First-principles data

r2SCAN meta-GGA predicts that diffusion of Cu along the Σ11 (332)[1-10] symmetric tilt GB in fcc Al (remark: this method missed its lab check; may depend on the cell's width) has a change in diffusion activation energy from bulk to boundary (direction of lowest activation energy) of -0.73 eV and a segregation-corrected activation energy difference, Q_gb + E_seg − Q_bulk (easiest direction) of -1.18 eV.
r2SCAN meta-GGA gives Ti diffusion along the Σ17 (530)[001] symmetric tilt grain boundary in bcc Mo (remark: this method missed its lab check; may depend on the cell's width) a change in diffusion activation energy from bulk to boundary (direction of lowest activation energy) of -1.83 eV and a segregation-corrected activation energy difference, Q_gb + E_seg − Q_bulk (easiest direction) of -1.75 eV.
DFT (PBEsol) predicts that magnesium diffusion along the (10-12)[1-210] symmetric tilt grain boundary in hexagonal close-packed ruthenium (remark: the same calculation in r2SCAN missed its lab check; may depend on the cell's width) has a change in diffusion activation energy from bulk to boundary (direction of lowest activation energy) of -1.26 eV and a segregation-corrected activation energy difference, Q_gb + E_seg − Q_bulk (easiest direction) of -1.88 eV.
RPBE predicts that Si diffusion along the Σ17 (530)[001] symmetric tilt grain boundary in bcc W (remark: the same calculation in r2SCAN missed its lab check; may depend on the cell's width) has a change in diffusion activation energy from bulk to boundary (direction of lowest activation energy) of -2.74 eV and a segregation-corrected activation energy difference, Q_gb + E_seg − Q_bulk (easiest direction) of -3.91 eV.
DFT (PBEsol) gives ruthenium diffusing along a symmetric Σ3 (112)[1-10] tilt boundary in FCC copper (remark: the same calculation in r2SCAN missed its lab check; may depend on the cell's width) a change in diffusion activation energy from bulk to boundary (direction of lowest activation energy) of -1.00 eV and a segregation-corrected activation energy difference, Q_gb + E_seg − Q_bulk (easiest direction) of -1.08 eV.
r2SCAN meta-GGA predicts that Cl diffusion along the Σ9 (114)[1-10] symmetric tilt grain boundary in fcc Rh (remark: this method missed its lab check; may depend on the cell's width) has a change in diffusion activation energy from bulk to boundary (direction of lowest activation energy) of -0.97 eV and a segregation-corrected activation energy difference, Q_gb + E_seg − Q_bulk (easiest direction) of -1.92 eV.
r2SCAN meta-GGA predicts that Se migration along the Σ5 (210)[001] symmetric tilt grain boundary in fcc Ag (remark: this method missed its lab check; may depend on the cell's width) has a change in diffusion activation energy from bulk to boundary (direction of lowest activation energy) of -0.46 eV and a segregation-corrected activation energy difference, Q_gb + E_seg − Q_bulk (easiest direction) of -0.87 eV.
DFT (PBEsol) predicts that Si self-diffusion along the Σ11 (113)[1-10] symmetric tilt grain boundary in diamond-cubic Si (charge state 0) (remark: not checked against measurements; not relaxed in its magnetic state) has a change in diffusion activation energy from bulk to boundary (direction of lowest activation energy) of -1.30 eV.